First-principles data

[DD-PBE0 on HSE06 geometries] cubic diamond (C), Se on a lattice site, charge -1, spin 1/2, about Cs symmetry, nucleus: C with 4 C at 1.52 to 1.56 Å, 2.56 Å from the atom with the most spin (remark: this charge is never the stable one; probably depends on the cell's size): isotropic ¹³C hyperfine coupling constant = 34.6 MHz, dipolar ¹³C hyperfine coupling constant T (A∥ = a_iso + 2T) = 0.51 MHz, Voronoi spin population of the atom = 0.014 electrons
[r²SCAN on HSE06 geometries] 4H-SiC in P6_3mc, no. 186, Si-site Re, 4H polytype, charge +1, spin 1, on the quasi-cubic site of Si, about C3v symmetry, nucleus: C with 4 Si at 1.87 to 1.89 Å, 4.38 Å from the atom with the most spin, mean of 6 alike (remark: in a test radical the isotropic part was over 25% off the all-electron value): isotropic ¹³C hyperfine coupling constant = 1.54 MHz, dipolar ¹³C hyperfine coupling constant T (A∥ = a_iso + 2T) = 0.40 MHz